DFT results

TiSnS2Se2, sheet, on the lattice of TiReS2Se2; PBEsol; mean nearest-neighbour distance: 2.455 Å; geometric thickness (center to center of the outermost atoms): 3.579 Å; mean distance d_avg of the 6 nearest atoms from the Sn site: 2.651 Å
full-Heusler FeCo2Si, +0.5% biaxial strain in the (001) plane; PBEsol; volume per atom: 10.8 Å^3/atom